Simulation summary

Q: What does BEEF-vdW give for a film with its surfaces parallel to the (010) planes of Ca-Au-Zn compound CaAuZn2 (around 10 Å in thickness, indices relative to the ordered structure's axes, outermost Ca exchanged for Sr)?
A: The work function is 2.6 eV.

Q: What does PBEsol give for SrAg2GaSn [Imm2]?
A: The bulk modulus is 62 GPa.

Q: What does N12 give for a neutral hydrogen interstitial defect in Nb-Pd compound Nb8Pd [I4/mmm] (Pd-rich limit, 27-atom supercell) (remark: doubtful: it includes the strain energy of another functional's geometry)?
A: The formation energy is -0.3 eV.

Q: What does MACE-MPA-0 (machine-learned potential) give for Nb substituting for Zr (site 3 of 3) in Zr5C3N2 [C2/m] (1 in 15)?
A: The substitution energy is 1.0 eV.

Q: What does HSE06 give for gold substituting for nickel (next to 4 C) in CsNiC2N2Cl [I4/mmm] (1 out of 4) (remark: doubtful: the moment doesn't fit the electron count, so bands are partly filled on this k-mesh)?
A: The computed widest gap near the Fermi level is 2.329 eV, the computed gap between filled and empty levels is 0.000 eV, the net spin moment of the cell is 4 μB and the largest spin moment on one atom is 1.589 μB.

Q: What does PBE0@PBE give for a sheet of Bi2Sb2STe5 [Cm] (2 layers)?
A: The computed smallest direct gap is 1.341 eV.

Q: What does r2SCAN give for the (11-20) surface plane of lithium terbium selenide (LiTbSe2) [R-3m] (d_slab = 6.0 Å)?
A: The net magnetic moment is 1.5 μB/atom.

Task: estimate the SevenNet-0 (machine-learned potential) result for scandium indium selenide (ScInSe2) [R3m].
Answer: elastic constant C44 11.34 GPa, Poisson's ratio (Hill average) 0.323, longitudinal speed of sound in a polycrystal 3.358 km/s, transverse speed of sound in a polycrystal 1.718 km/s and elastic Debye temperature 192.7 K

Q: What does HSE06+D3(BJ) give for I substituting for Te in 1T-SiTe2 [P-3m1] (1 in 36)?
A: The substitution energy is -0.8 eV.

Q: What does r2SCAN give for AuCu5Sn5Bi [P1]?
A: The density of states within about 0.4 eV of the Fermi level is 0.360 states/eV per atom.

Task: estimate the WC result for lanthanum substituting for barium (site 2 of 3) in Ba-Ga compound Ba5Ga [P4/mmm] (1 out of 20).
Answer: density of states within about 0.4 eV of the Fermi level 1.369 states/eV per atom

Task: estimate the vdW-DF3-opt1 result for TiNb2TaC4 [P4/mmm].
Answer: density of states within about 0.4 eV of the Fermi level 0.332 states/eV per atom